{"formula": "gas-phase reaction Sn(iPr)(NMe2)3 + H2O → Sn(NMe2)3(OH) + C3H8", "xc": "PBE0-D3(BJ)", "remark": "not checked against measurements", "ΔrH(298 K) [kJ/mol]": -41.2, "entropy of reaction at 298 K and 1 bar [J/(mol K)]": 35}
{"formula": "vapor-phase conversion of WCl5 and AlI3 into WCl4I and AlClI2 by exchange of ligands", "xc": "PBE0-D3(BJ)//ωB97X-D3(BJ)", "remark": "not checked against measurements; strong spin-orbit coupling is left out", "reaction enthalpy ΔHr (298 K) [kJ/mol]": -12.7}
{"formula": "the gas-phase reaction IrF6 + SiH4 → IrHF5 + SiH3F", "xc": "r²SCAN-D4//PBE0-D3(BJ)", "remark": "not checked against measurements", "ΔrH(298 K) [kJ/mol]": -112.2}
{"formula": "gas-phase ligand exchange Ti(N(CH3)2)4 + AlCl3 → Ti(N(CH3)2)3Cl + Al(N(CH3)2)Cl2", "xc": "ωB97M-V//ωB97X-D3(BJ)", "remark": "not checked against measurements", "reaction enthalpy ΔHr (298 K) [kJ/mol]": -56.8, "Gibbs free energy of reaction at 100 °C and 1 bar [kJ/mol]": -57.6, "Gibbs free energy of reaction at 200 °C and 1 bar [kJ/mol]": -58.3, "Gibbs free energy of reaction at 300 °C and 1 bar [kJ/mol]": -59.1, "Gibbs free energy of reaction at 400 °C and 1 bar [kJ/mol]": -59.9}
{"formula": "gas-phase reaction Ru(Me-amd)2(CO)2 → Ru(Me-amd)(CO)2 + Me-amd", "case": "Me-amd: N,N'-dimethylacetamidinate", "xc": "rev-vdW-DF2//PBE0-D3(BJ)", "remark": "not checked against measurements", "heat of reaction, ΔH, at 298 K [kJ/mol]": 313.2}
{"formula": "vapor-phase conversion of MoF6 and CH3 into MoF5 and CH3F by an abstraction mechanism", "xc": "CCSD(T)//ωB97X-D3(BJ)", "remark": "the same calculation in ωB97M-V missed its lab check on transition metals' reaction enthalpies", "reaction enthalpy ΔHr (298 K) [kJ/mol]": -102.7}
{"formula": "the gas-phase reaction Al(CH3CH(CH3)O)(CH3)2 + cyclo[OSiH2OSiH2OSiH2OSiH2] → Al(OSiH2OSiH2OSiH2OSiH2CH3)(CH3CH(CH3)O)(CH3)", "case": "second reactant: a molecular model of a siloxane ring of four Si; surface modeled: silica", "xc": "ωB97M-V//ωB97X-D3(BJ)", "remark": "not checked against measurements; the new group bends back onto the metal, which a surface may not allow", "reaction enthalpy ΔHr (298 K) [kJ/mol]": -141.4, "Gibbs free energy of reaction at 100 °C and 1 bar [kJ/mol]": -56.7, "Gibbs free energy of reaction at 200 °C and 1 bar [kJ/mol]": -34.8, "Gibbs free energy of reaction at 300 °C and 1 bar [kJ/mol]": -13.3, "Gibbs free energy of reaction at 400 °C and 1 bar [kJ/mol]": 7.9}
{"formula": "the gas-phase reaction Al(C2H5)2(dmap) → Al(C2H5)(dmap) + C2H5", "case": "dmap: 1-dimethylamino-2-propoxide", "xc": "ωB97M(2)//PBE0-D3(BJ)", "remark": "not checked against measurements", "heat of reaction, ΔH, at 298 K [kJ/mol]": 343.2}
{"formula": "reaction of WOF4 with N2H4 to form WO(NH2NH)F3 and HF in the gas phase", "xc": "CCSD(T)//ωB97X-D3(BJ)", "remark": "the same calculation in ωB97M-V missed its lab check on transition metals' reaction enthalpies", "reaction enthalpy ΔHr (298 K) [kJ/mol]": 6.7}
{"formula": "gas-phase reaction cyclo[C(CH(CH3)2)CH2CH2CH(CH3)CH2CH] → cyclo[C(CHCH3)CH2CH2CH(CH3)CH2CH] + CH3", "xc": "optB88-vdW//PBE0-D3(BJ)", "heat of reaction, ΔH, at 298 K [kJ/mol]": 290.1}
{"formula": "gas-phase abstraction Ni(tmeda)Cl2 + SiH3 → Ni(tmeda)Cl + SiH3Cl", "case": "tmeda: tetramethylethylenediamine", "xc": "ωB97M-V//ωB97X-D3(BJ)", "remark": "this method missed its lab check on transition metals' reaction enthalpies", "reaction enthalpy ΔHr (298 K) [kJ/mol]": -110.3, "Gibbs free energy of reaction at 100 °C and 1 bar [kJ/mol]": -114.5, "Gibbs free energy of reaction at 200 °C and 1 bar [kJ/mol]": -115.2, "Gibbs free energy of reaction at 300 °C and 1 bar [kJ/mol]": -115.7, "Gibbs free energy of reaction at 400 °C and 1 bar [kJ/mol]": -116.1}
{"formula": "the gas-phase reaction SiH3(SH) → SiH2 + H2S", "xc": "ωB97M-V//PBE0-D3(BJ)", "remark": "not checked against measurements", "ΔrH(298 K) [kJ/mol]": 270.7, "Gibbs free energy of reaction at 298 K and 1 bar [kJ/mol]": 229, "Gibbs free energy of reaction at 500 K and 1 bar [kJ/mol]": 200, "Gibbs free energy of reaction at 700 K and 1 bar [kJ/mol]": 173}
{"formula": "gas-phase reaction CoHF → Co + HF", "xc": "ωB97M(2)//PBE0-D3(BJ)", "remark": "not checked against measurements", "ΔrH(298 K) [kJ/mol]": 150.4}
{"formula": "addition reaction MoO2I2 + H2O → MoO(OH)2I2 in the gas phase", "xc": "CCSD(T)//ωB97X-D3(BJ)", "remark": "not checked against measurements", "reaction enthalpy ΔHr (298 K) [kJ/mol]": 19.7}
{"formula": "gas-phase NH3 activation by IrCl(CO)3 through oxidative addition to yield IrH(NH2)Cl(CO)3", "xc": "r²SCAN-D4//ωB97X-D3(BJ)", "remark": "the same calculation in ωB97M-V missed its lab check on transition metals' reaction enthalpies", "reaction enthalpy ΔHr (298 K) [kJ/mol]": 55.8}
{"formula": "gas-phase reaction GaH2(tBu) → GaH + isobutane", "xc": "ωB97M(2)//PBE0-D3(BJ)", "remark": "not checked against measurements", "ΔrH(298 K) [kJ/mol]": 34.4}